First-principles data

Ge, S on a lattice site adjacent to In on a lattice site, lowest formation energy configuration for each q by r²SCAN (remark: one charge would lose its carrier to a band) => transition level above valence band (0/-1) 0.61 eV, pressure coefficient of the transition level's height above the valence band (0/-1) -9 meV/GPa, pressure coefficient of the transition level's depth below the conduction band (0/-1) 56 meV/GPa
GaN, H interstitial adjacent to Li at the Ga position, lowest formation energy configuration for each q by HSEsol (remark: not checked against measurements) => lowest principal value of the elastic dipole (positive if it expands the crystal) (charge -1, Fermi level at the valence band top) 3.6 eV, middle principal value of the elastic dipole (positive if it expands the crystal) (charge -1, Fermi level at the valence band top) 3.6 eV, highest principal value of the elastic dipole (positive if it expands the crystal) (charge -1, Fermi level at the valence band top) 6.7 eV
reaction TiCpCl3* → Ti(cyclo[CCHCHCHCH])Cl3* + H* on Al-terminated Al3Ti(110) precovered with 2.9 CH3CH(CH2)CH3 per nm², in-plane cell area 1.4 nm² by r2SCAN+rVV10//rev-vdW-DF2 (remark: the same calculation in rev-vdW-DF2 missed its lab check on clean surfaces' barriers; the program warned about an electronic state; the layer rearranges into a higher form than its reference, and a lower one may exist; the search may have missed a lower arrangement of the layer) => activation barrier from the adsorbed reactant 1.04 eV
Al(N(CH3)2)3 adsorbed on Al-terminated θ-CuAl2(001) precovered with 8.2 Cl per nm², in-plane cell area 1.83 nm² by optB88-vdW//rev-vdW-DF2 (remark: the same calculation in rev-vdW-DF2 missed its lab check on clean surfaces; the surface itself rearranges) => adsorption energy (negative if bound) -0.96 eV
monoclinic HfO2 (P2_1/c, no. 14), Pb at the Hf position, charge +1, spin 1/2, about C1 symmetry, nucleus: O with 3 Hf at 2.05 to 2.13 Å, 2.66 Å from the atom with the most spin by PBEsol on HSE06 geometries => isotropic ¹⁷O hyperfine coupling a -2.76 MHz, axial ¹⁷O hyperfine coupling b (A∥ = a + 2b) -10.1 MHz, net spin on the atom (in its Voronoi cell) 0.064 electrons
oxygen vacancy with incorporated fluorine near the interface between amorphous Al2O3 and the amorphous InGaZnO4 beneath it, d_int = 0.2 Å (in a-InGaZnO4, from interface #1) by HSE06 (remark: one site in one model; a lower structure may be missing; not checked against measurements) => binding energy (positive if bound) relative to interstitial F 6.3 Å into the amorphous InGaZnO4 (Fermi level at the VBM of amorphous InGaZnO4) 1.74 eV
β-Si3N4(0001) surface with 6.0 NH2 and 6.0 NH groups per nm², C atom (in C4H13N2Si; bonded to N and 3 C) of the adsorbed product of the step N-SiH2(NHtBu)* + NH2 → N-SiH(NH2)(NHtBu)* + H (earlier: SiH2(NHtBu)2 binds at N-H and loses NHtBu as tBuNH2), surface coverage 0.67 nm⁻² by PBEsol ΔSCF on r2SCAN+rVV10 geometries (remark: not checked against measurements; the product may have lower forms) => core-level C 1s binding-energy shift (relative to C bonded to N and 3 C in gaseous SiH2(NHtBu)2) -1.14 eV
Ga at the coincidence-site-lattice interface Cu(111)/bcc Ta(110), areal solute density 1/0.78 nm⁻², commensurate 14:10 surface cells, θ = 10.2°, ε(Ta) = 3.1%, -2.7% by r²SCAN (remark: not checked against measurements; an idealized interface, with no sites tried inside the Ta) => segregation energy from a substitutional site in bulk Cu (negative if bound) (most stable site) -0.19 eV